compound; case; method; remark; segregation energy from the film's middle (negative if favorable) [eV per Si]
vacuum-separated ZrO2 (-111) slab containing 6 cation layers and constructed from the monoclinic structure (space group P21/c); bare, doped with 1 Si for Zr per 44 Å² cell, dopants in the second cation layer; r2SCAN on r2SCAN+rVV10 geometries; the same calculation in r2SCAN+rVV10 missed its lab check; -0.044